First-principles data

HSE06+D3(BJ) gives VMo3S7Se [Cm] (-3% uniaxial strain along [001]) a calculated band-gap energy of 0.00 eV.
HSE06 gives BaMg$_2$Ag$_3$ intermetallic [P4/mmm] (remark: doubtful) a mean density of states in a window of roughly ±0.2 eV centred on E$_F$ of 0.418 states/eV per atom.
SevenNet-l3i5 (machine-learned potential) gives Cr6InP [Pm-3] (on the lattice of Cr6AlP) a bulk modulus K of 388 GPa.
r2SCAN gives chromium molybdenum oxide (CrMoO$_6$) [P4/mmm] (in the unit cell of WMoO$_6$) a magnetization M of 0.00 μ_B/atom.